DFT results

1. skippenite (Bi$_{2}$Se$_{2}$Te) (R$\bar{3}$m, rhombohedral): PBE+D3(BJ) hole mass (harmonic mean over directions) 0.143 m_e
2. MoW$_{2}$TeS$_{3}$Se$_{2}$, 2D sheet: WC (remark: doubtful) hole mass (harmonic mean over directions) 0.525 m_e
3. Cd$_{2}$PbSeTe$_{2}$ (Cm, monoclinic): r2SCAN meta-GGA hole mass (harmonic mean over directions) 0.541 m_e
4. In$_{2}$TeS (Pmn2$_{1}$, orthorhombic): RPBE hole mass (harmonic mean over directions) 0.408 m_e
5. TiGe$_{2}$O$_{6}$ (C2, monoclinic): LAK (remark: doubtful) hole mass (harmonic mean over directions) 4.008 m_e
6. 2H-MoTe$_{2}$: vdW-DF-cx hole mass (harmonic mean over directions) 1.404 m_e
7. K3TaNb2O9 (Amm2): DFT (PBEsol) (remark: doubtful) hole mass (harmonic mean over directions) 1.474 m_e
8. BeK$_{4}$PAs (R3m, rhombohedral): DFT (PBE) (remark: doubtful) hole mass (harmonic mean over directions) 2.685 m_e
9. ZnCdSn$_{2}$O$_{6}$ (zinc cadmium tin oxide) (Cm, monoclinic): PBE+D3 (remark: doubtful) hole mass (harmonic mean over directions) 2.028 m_e
10. WMoSe$_{4}$ (tungsten molybdenum selenide) (Pmma, orthorhombic), 2D sheet, 4L: optB88-vdW hole mass (harmonic mean over directions) 0.956 m_e
11. Ba2TeS (P4/mmm): GLLB-SC hole mass (harmonic mean over directions) 0.427 m_e